Simulation summary

| crystal | space group | theory | result |
|---|---|---|---|
| PuH2CP2O6 | C2/m | r2SCAN | me*[100] 14 m_0 |
| C18H10Cl2 | #2 | r2SCAN+rVV10 | ΔHf 0.00 eV per atom |
| paraelectric PbBi2Nb2O9 | - | r2SCAN | ΔHf -2.13 eV per atom |
| Fe7GaN2 | #225 | r2SCAN | plasma frequency 3.13 eV; r.m.s. Fermi speed 2.60 ×10⁵ m/s; interconnect figure of merit ρλ 15.9 ×10⁻¹⁶ Ω m²; current spin polarization 22 % |
| CaGeSe2 | #26 | r2SCAN | formation energy relative to the convex hull 64 meV atom⁻¹; atomisation energy per atom 3.97 eV per atom; calculated density 4.69 g cm⁻³ |
| KAm(NH2)4 | C2/c | r2SCAN shifted to the HSE06 gap | n(589 nm) nearly ⊥ bc 1.66; RI at 589 nm (along b) 1.75; refractive index at 10° from [001] at a wavelength of 589 nm 1.86 |
| Cu2AuSbSe4 | #121 | r2SCAN | density of states at the Fermi energy including spin-orbit interaction 0.16 per eV per atom |
| ScZrFeCu | #216 | r2SCAN + spin-orbit coupling | orbital magnetic moment of scandium with spins along the a axis -0.003 Bohr magnetons; orbital magnetic moment of zirconium with spins along the a axis -0.007 Bohr magnetons; orbital magnetic moment of iron with spins along the a axis 0.032 Bohr magnetons |
| InSbSeS2 | #11 | r2SCAN+rVV10 | mean atoms-in-molecules (AIM) charge on In 1.33 e; mean atoms-in-molecules (AIM) charge on Sb 1.20 e; mean atoms-in-molecules (AIM) charge on Se -0.72 e; mean atoms-in-molecules (AIM) charge on S -0.90 e |
| TiIr2Pd | #123 | r2SCAN | calculated bandgap energy 0.00 eV |
| TlMnInBr4 | #11 | r2SCAN+U+rVV10 | magnetic moment 0.00 μB per atom |
| Ca2Au3Al4Ge2 | #65 | r2SCAN | colour parameter L* 70; CIE a* 11; b* value -1; CIELAB chroma C* 11 |